According to r²SCAN, Ta at the symmetric tilt GB in hcp Ru with boundary plane (10-11) and tilt axis [1-210] (replacing Ru, 1.52 solute atoms per nm²) has a shortest Ta-Ru contact of 2.64 Å, a Bader charge of the Ta solute of 1.41 e and a segregation-induced normal expansion of the grain boundary, relative to the undecorated boundary of 0.03 Å.
At the r²SCAN level, Ta substituting for Ru at the Σ5 (310)[001] symmetric tilt grain boundary in CsCl-type RuAl (1.18 solute atoms per nm²) shows a shortest Ta-Ru contact of 2.49 Å, a shortest Ta-Al contact of 2.63 Å and a segregation-induced normal expansion of the grain boundary, relative to the undecorated boundary of 0.06 Å.